Simulation summary

formula	space group	system	method	remark	result
(102) Cu$_4$Ga$_3$AlTe$_8$ surface	P-4, #81	-	r2SCAN+rVV10	-	surface energy per unit area 0.55 J/m²
LuHfTaO6	P212121	(201) surface, against: GaAs	band alignment (HSE06, as a correction to r2SCAN)	about 0.8 eV less on a face of like energy	HSE06 CBO vs. GaAs 2.23 eV
AgBO$_2$	P2$_1$/c, #14	-	r2SCAN	-	area-weighted mean surface energy from the Wulff construction 0.50 J/m²; area fraction of the dominant facet family in the Wulff shape 29 %; flatness of the Wulff construction 2.14; elongation ratio of the Wulff shape 1.09; degree of sphericity of the equilibrium crystal habit 0.80; 5 nm particle formation energy -1.561 eV/atom
TiGe	Pnma	(110) surface	PBEsol	-	surface energy per unit area 1.60 J/m²